Calculated properties

slab model of the orthorhombic Pca21 HfO2 (001) surface (free-standing, 12 cation layers), P ∥ c, OH⁻(ads) on the P+ face and H⁺(ads) on the P− face, 1 of each per 26 Å² cell by r2SCAN+rVV10 (remark: the same calculation in HSE06 missed its lab check; sensitive to the arrangement of H; the k-mesh can miss a band edge) => ionisation energy (from the bulk band edge, polarization's positive face) 7.15 eV, ionisation energy (from the bulk band edge, polarization's negative face) 6.50 eV